Calculations on N_i at the 90° Si-core Shockley partial in the basal plane of SiC (silicon carbide) (P6_3mc) (4H polytype, Burgers vector 1/3⟨1-100⟩, line along ⟨11-20⟩, glide plane (0001), core structure: glide set, with the double-period reconstruction, one defect per 12.3 Å of line) with dielectric-dependent r2SCAN hybrid on r2SCAN geometries (remark: the same calculation in r2SCAN missed its lab check in Si) yield a defect–dislocation binding energy at midgap E_F, q = +1 at the core and q = 0 in the bulk, positive for attraction of 3.22 eV.